Computed values

At the PBEsol level, In-site Si (site 1 of 2) in Cu2ZnIn2S5 [P1, No. 1] (substituted fraction x = 1/8) shows a substitution energy E_sub of 0.96 eV.
According to BEEF-vdW, In-site Zn (site 2 of 2) in Pd12AuIn3 [P4/mmm, No. 123] (substituted fraction x = 1/6) has a substitution energy E_sub of 0.54 eV.
According to PET-OMat-S (machine-learned potential), Pb substituting for Al in TiCo2Al2 [I4/mmm] (1 in 10) has a substitution energy E_sub of 2.14 eV.
According to MACE-MPA-0 (machine-learned potential), Pb-site In in alpha-lead dioxide [Pbcn, No. 60] (substituted fraction x = 1/8) has a substitution energy E_sub of -0.76 eV.
At the r2SCAN level, Fe substituting for Ru in NaRuF6 [R-3] (1 in 4) (remark: doubtful: it relaxed to a cell whose proportions differ from the given one's by over 8%) shows a substitution energy E_sub of 0.49 eV.
At the r2SCAN level, Ge-site Pt in α-quartz germanium dioxide [P3121, No. 152] (substituted fraction x = 1/9) shows a substitution energy E_sub of 6.80 eV.
At the r2SCAN level, Ta-site Sc in TaFe4Zn [F-43m, No. 216] (substituted fraction x = 1/4) shows a substitution energy E_sub of 0.00 eV.
At the r2SCAN+SOC level, Ba substituting for Sr (site 2 of 2) in Sr3ScTa2O9 [P-3m1] (1 in 6) (remark: doubtful: it includes the strain energy of another functional's geometry) shows a substitution energy E_sub of -0.06 eV.
According to PET-MAD-S 1.6 (machine-learned potential), Ti-site Nb (site 2 of 2) in TiTaRu2 [Cmmm, No. 65] (substituted fraction x = 1/6) has a substitution energy E_sub of 1.27 eV.
According to HSE06, Nb-site Re in niobium monosulfide [P3m1, No. 156] (substituted fraction x = 1/18) (remark: doubtful: it includes the strain energy of another functional's geometry) has a substitution energy E_sub of 3.05 eV.
According to PBEsol, Y-site Ti in yttrium hexaboride [Pm-3m, No. 221] (substituted fraction x = 1/8) has a substitution energy E_sub of 2.83 eV.
At the PET-OMat-S (machine-learned potential) level, N-site Cl in delta-hafnium nitride (substituted fraction x = 1/27) shows a substitution energy E_sub of 4.88 eV.